Relaxed structures from a DFT study of an SnS-type monolayer of GeS; at +4% strain along the zigzag axis with the other axis held

They can include metastable forms, forms that only their symmetry keeps from distorting, and reference structures, such as a clean host or a free molecule. Many lattices were held, and may come from another functional.

A free-standing sheet (2 Ge and 2 S atoms), relaxed in r2SCAN+rVV10:
4
Lattice="4.596 0 0 0 3.6763 0 0 0 17" pbc="T T F"
S 1.34 0 7.038
Ge 2.666 1.838 7.979
Ge 0.05 0 9.021
S 1.375 1.838 9.962

A free-standing sheet (2 Ge and 2 S atoms), relaxed in r2SCAN:
4
Lattice="4.6901 0 0 0 3.6767 0 0 0 17" pbc="T T F"
S 1.374 0 7.042
Ge 2.702 1.838 7.979
Ge 0.069 0 9.021
S 1.398 1.838 9.958

A free-standing sheet (2 Ge and 2 S atoms), relaxed in PBEsol:
4
Lattice="4.0314 0 0 0 3.8856 0 0 0 17" pbc="T T F"
S 1.148 0 7.007
Ge 2.391 1.943 7.929
Ge 4.023 0 9.071
S 1.234 1.943 9.993

A free-standing sheet (2 Ge and 2 S atoms), relaxed in LDA:
4
Lattice="3.9646 0 0 0 3.8635 0 0 0 17" pbc="T T F"
S 1.116 0 7.018
Ge 2.362 1.932 7.913
Ge 3.945 0 9.087
S 1.227 1.932 9.982
